A (211)-oriented surface of Dy2IrAu (Fm-3m) was studied in r²SCAN, where its surface energy equals 1.24 J/m².

Within r²SCAN, the (01-15) surface of TiTaReOs (R-3m) is found to have a surface energy of 3.52 J/m².

A (20-21)-oriented surface of AlTaN2 (P63/mmc) was studied in r²SCAN (remark: may be polar), where its surface energy equals 2.66 J/m².

Within GGA-PBEsol, a (11-21)-oriented surface of SrPtAg4 (P-6m2) is found to have a surface energy of 1.02 J/m².

A (001)-oriented surface of K2MgP (P4/nmm) was studied in r²SCAN, where its surface energy equals 0.06 J/m².

The (001) surface of Cs2RbGaOS2 (P21/c) was studied in r²SCAN (remark: perhaps lowered by a distortion), where its surface energy equals 0.24 J/m².

A (10-12)-oriented surface of Sc3As2Te (P63/mmc) was studied in r²SCAN, where its surface energy equals 1.00 J/m².

Within r²SCAN, a (110)-oriented surface of TaP (tantalum phosphide) (I41md) is found to have a surface energy of 2.47 J/m².

Within r²SCAN+rVV10, a (101)-oriented surface of LiScO2 (lithium scandate) (Pnma) is found to have a surface energy of 1.18 J/m².

A (10-10)-oriented surface of Ni3Pt (P63/mmc) was studied in r²SCAN, where its surface energy equals 1.95 J/m².

A (210)-oriented surface of ordered InAs0.25P0.75 (Pmn21) was studied in r²SCAN+rVV10, where its surface energy equals 0.71 J/m².

Within r²SCAN, a (011)-oriented surface of Sc3Os2IrGe2B (Amm2) is found to have a surface energy of 2.02 J/m².

Within r²SCAN+rVV10, the (001) surface of Ta4GeTe (P4/nmm) is found to have a surface energy of 0.26 J/m².

Within r²SCAN+rVV10, the (110) surface of Cu2VTe2 (I-42d) is found to have a surface energy of 0.68 J/m².

A (221)-oriented surface of ThTc3C (Pm-3m) was studied in r²SCAN+rVV10 (remark: perhaps lowered by a distortion), where its surface energy equals 2.47 J/m².

A (100)-oriented surface of cubic strontium hafnate (Pm-3m) was studied in r²SCAN, where its surface energy equals 1.26 J/m².

Within r²SCAN+rVV10, a (100)-oriented surface of CsAgSe (Cmcm) is found to have a surface energy of 0.24 J/m².

Within r²SCAN+rVV10, a (11-20)-oriented surface of La4BiPdSe3 (R3m) is found to have a surface energy of 0.77 J/m².

Within r²SCAN, the (10-10) surface of CdAl2O4 (R-3) is found to have a surface energy of 1.38 J/m².

Within r²SCAN+rVV10, a (001)-oriented surface of CuHg2GaTe4 (P-42m) is found to have a surface energy of 0.32 J/m².

The (22-1) surface of K3WN3 (C2/m) was studied in r²SCAN, where its surface energy equals 0.42 J/m².

Within r²SCAN, a (01-14)-oriented surface of Sc4Zr2Tc3Al3 (P-3m1) is found to have a surface energy of 1.82 J/m².

The (111) surface of DyAlB4 (Cmmm) was studied in r²SCAN, where its surface energy equals 2.17 J/m².

A (110)-oriented surface of Y2InSi2 (P4/mbm) was studied in r²SCAN, where its surface energy equals 1.01 J/m².